r2SCAN+rVV10 gives a substitutionally disordered alloy of Pt₀.₉₅₂Mo₀.₀₄₈S₂ (P3̄m1) a mixing energy of 16.5 meV/atom, an interaction parameter of 1.089 eV per shared site, a net spin moment of 0.03 μB/atom, a density of 7.48 g/cm³ and a volume above Vegard's law of 1.0 %. r2SCAN+U gives a substitutionally disordered alloy of BiFe₀.₁₂₅Al₀.₈₇₅O₃ (R3c) a mixing energy of 7.0 meV/atom, an interaction parameter of 0.318 eV per shared site, a net spin moment of 0.00 μB/atom, a density of 8.44 g/cm³ and a volume above Vegard's law of 0.2 %. r²SCAN predicts that a substitutionally disordered alloy of Al₁.₈₇₅Dy₀.₁₂₅O₃ (R3̄c) has a mixing energy of 48.7 meV/atom, an interaction parameter of 2.076 eV per shared site, a density of 4.48 g/cm³ and a volume above Vegard's law of 0.0 %. r2SCAN+U predicts that a substitutionally disordered alloy of FeInO₃ (R3̄c) has a mixing energy of 44.6 meV/atom, an interaction parameter of 0.446 eV per shared site, a net spin moment of 0.00 μB/atom, a density of 6.34 g/cm³ and a volume above Vegard's law of 0.6 %. r2SCAN+rVV10 predicts that a substitutionally disordered alloy of ZnSnAs₀.₂₀₈P₁.₇₉₂ (I4̄2d) has a mixing energy of 1.5 meV/atom, an interaction parameter of 0.033 eV per shared site, a density of 4.68 g/cm³ and a volume above Vegard's law of 0.0 %. r²SCAN gives a substitutionally disordered alloy of Cr₀.₇₅Ti₀.₂₅B₂ (P6/mmm) a mixing energy of 15.6 meV/atom, an interaction parameter of 0.250 eV per shared site, a density of 5.03 g/cm³ and a volume above Vegard's law of -0.1 %. r2SCAN+rVV10 gives a substitutionally disordered alloy of Hg₀.₆₃₃V₀.₃₆₇Se (F4̄3m) a mixing energy of 14.1 meV/atom, an interaction parameter of 0.122 eV per shared site, a net spin moment of 0.53 μB/atom, a density of 6.90 g/cm³ and a volume above Vegard's law of 0.3 %. r²SCAN predicts that a substitutionally disordered alloy of Ta₀.₅Ti₀.₅B₂ (P6/mmm) has a mixing energy of -36.3 meV/atom, an interaction parameter of -0.436 eV per shared site, a net spin moment of 0.00 μB/atom, a density of 8.54 g/cm³ and a volume above Vegard's law of 0.0 %. r2SCAN+rVV10 predicts that a substitutionally disordered alloy of Sn₀.₇₆₂Pt₀.₂₃₈Se₂ (P3̄m1) has a mixing energy of -14.4 meV/atom, an interaction parameter of -0.238 eV per shared site, a density of 6.44 g/cm³ and a volume above Vegard's law of 1.2 %. r²SCAN predicts that a substitutionally disordered alloy of Gd₀.₅Bi₁.₅Sn₂O₇ (Fd3̄m) (remark: The cell didn't keep the structure that is given, since the atoms of one kind of site moved 0.29 Å together, so its values are those of a distorted form) has a mixing energy of -12.4 meV/atom, an interaction parameter of -0.364 eV per shared site, a net spin moment of 0.00 μB/atom, a density of 8.16 g/cm³ and a volume above Vegard's law of 1.7 %. r²SCAN predicts that a substitutionally disordered alloy of CaZn₃.₇Ni₁.₃ (P6/mmm) has a mixing energy of -45.8 meV/atom, an interaction parameter of -0.286 eV per shared site, a net spin moment of 0.00 μB/atom, a density of 6.22 g/cm³ and a volume above Vegard's law of -0.5 %. r²SCAN predicts that a substitutionally disordered alloy of ScGe₀.₇₃₃Si₀.₂₆₇ (Cmcm) has a mixing energy of 4.2 meV/atom, an interaction parameter of 0.043 eV per shared site, a density of 4.67 g/cm³ and a volume above Vegard's law of 0.0 %.